Calculated properties

Crystal & Case & Theory & Remark & Quadrupole coupling C_Q of ¹⁷O [MHz] \\
\hline
a-InGaZnO$_{4}$ (low density, 5.24 g/cc) & O atom (bonded to 2 In and 1 Zn; 2.67 Å from the defect) at an O vacancy (charge 0; the missing O was bonded to 3 In and 1 Zn; nearest metals In at 1.5 Å, In at 2.0 Å, Zn at 2.8 Å, In at 2.8 Å and In at 3.3 Å) & LAK on r²SCAN geometries & such values missed their lab check; a learned potential made the glass & 4.58 \\